DFT results

BaCoSi in P4/nmm, (100) surface, 7.8 Å film; r²SCAN+rVV10; work function φ: 2.83 eV
hexagonal yttrium disilicide, (10-11) surface, film thickness 15.7 Å; DFT-PBEsol; work function φ: 4.12 eV [measured: YSi2 (phase not stated): work function 3.26 eV]
Hf2CBi in P6_3/mmc, (11-20) surface, film thickness 5.1 Å; DFT-PBEsol; work function φ: 4.02 eV
germanium telluride (GeTe), (100) thin film, ca. 12 Å thick, outermost germanium exchanged for cadmium; DFT-PBEsol; work function φ: 4.68 eV
Sn3Y5 in I4/mcm, (100) surface, film thickness 11.9 Å; DFT-r2SCAN; work function φ: 3.56 eV
CoNi3Al3 in Imm2, (100) surface, 6.6 Å film; rMS-RPBEl; work function φ: 4.20 eV
Ag2Pd in Pnma, (001) surface, film thickness 4.5 Å; BEEF-vdW (remark: doubtful); work function φ: 4.86 eV
AgCa5 in P4/mmm, (110) surface, film thickness 10.6 Å; HISS; work function φ: 2.83 eV